Within GGA-PBEsol, a (110) film of MgMnAu2 (about 9 Å thick, with Zn for the outermost Mg) is found to have a computed bandgap energy of 0.00 eV.
Within HSE, U2MoWN8 (I4/mmm) is found to have a computed bandgap energy of 0.00 eV.
The (100) face of tetragonal OsK2CsO4 (I-4m2) (16.0 Å thick film) was studied in HSE, where its computed bandgap energy equals 0.76 eV.
Within HSE, the (010) face of monoclinic Mo2W4C3 (Cm) (9.0 Å thick film) is found to have a computed bandgap energy of 0.00 eV.
trigonal Sn3Cu2Au (P-3m1) was studied in HSE12s, where its computed bandgap energy equals 0.00 eV.
Within MVS, the (010) face of orthorhombic Y2S2Se (Immm) (10.7 Å thick film) is found to have a computed bandgap energy of 2.70 eV.
Within HISS, the (10-10) face of hexagonal NiHf2AsP (P63/mmc) (13.0 Å thick film) is found to have a computed bandgap energy of 0.00 eV.
The (100) surface of V5Al (Cmmm) (4.3 Å film) was studied in HSE12s, where its computed bandgap energy equals 0.00 eV.
Within HSE, a (100) thin film of PdLa3 (film thickness ~7 Å) is found to have a computed bandgap energy of 0.00 eV.
The (010) face of orthorhombic zinc metatitanate (Cmc21) (20.5 Å thick film) was studied in GGA-PBEsol, where its computed bandgap energy equals 2.44 eV. In the lab, bulk ZnTiO3 (R-3) shows a band gap of 3.1 eV.
Within HSE, the (010) face of monoclinic Ni5Ir (Cm) (7.6 Å thick film) is found to have a computed bandgap energy of 0.00 eV.
BaAgAlGa2 (C2) was studied in GGA-PBEsol, where its computed bandgap energy equals 0.00 eV.
orthorhombic Bi2SeSCl2 (Pmc21) was studied in DFT-LDA, where its computed bandgap energy equals 1.66 eV.
The (110) face of cubic AlScYMg (F-43m) (7.5 Å thick film) was studied in r²SCAN, where its computed bandgap energy equals 0.00 eV.
Within HSE, InAl2As2Sb (I-4m2) is found to have a computed bandgap energy of 1.38 eV.
Within HISS, NbSn2Se3S3 (Cm) is found to have a computed bandgap energy of 0.00 eV.
Within HSE, the (100) face of orthorhombic CrAsTe (Pca21) (12.6 Å thick film) is found to have a computed bandgap energy of 0.57 eV.
monoclinic Co3MgCaO8 (Cm) was studied in r²SCAN (remark: doubtful: the gap is so narrow that the bands may be crossed or inverted), where its computed bandgap energy equals 0.03 eV.
The (100) face of monoclinic SnAuAs (C2) (13.3 Å thick film) was studied in r²SCAN, where its computed bandgap energy equals 0.00 eV.
Within GGA-PBEsol, the (10-10) face of hexagonal AuPd2Sc3Mg3 (P-62m) (18.7 Å thick film) is found to have a computed bandgap energy of 0.00 eV.
A (100) film of TlHBr2 (about 7 Å thick (on the ordered crystal's own axes), with I for the outermost Br) was studied in BEEF-vdW, where its computed bandgap energy equals 2.73 eV.
Mo4Pd3Pt5 (C2) was studied in vdW-DF-C09, where its computed bandgap energy equals 0.00 eV.
Within HSE, monoclinic Al2Cu4Zr3 (C2/m) is found to have a computed bandgap energy of 0.00 eV.
The (110) face of tetragonal In4Rh5Zr (P4/mmm) (6.9 Å thick film) was studied in HSE, where its computed bandgap energy equals 0.00 eV.
hexagonal InPdLa (P-62m) was studied in HSE, where its computed bandgap energy equals 0.00 eV.
monoclinic SnAg2BeTe2S2 (C2) was studied in BEEF-vdW, where its computed bandgap energy equals 0.45 eV.
The (110) face of thortveitite-type scandium pyrogermanate (15.4 Å thick film) was studied in HSEsol, where its computed bandgap energy equals 5.86 eV.
monoclinic WTaS3Se (Pm) was studied in HSE06+D3(BJ), where its computed bandgap energy equals 0.00 eV.
Within HISS, the (101) face of tetragonal Ga2PdSc3 (P4/mmm) (12.6 Å thick film) is found to have a computed bandgap energy of 0.00 eV.
tetragonal Hg3CdSe4 (I-42m) was studied in HSE, where its computed bandgap energy equals 0.22 eV.
Within HSE, the (10-10) surface of LiRhSe2 (P-3m1) (16.3 Å film) is found to have a computed bandgap energy of 0.82 eV.
Within r²SCAN, monoclinic MgCa3Ba4Ge4 (Pm) is found to have a computed bandgap energy of 0.44 eV.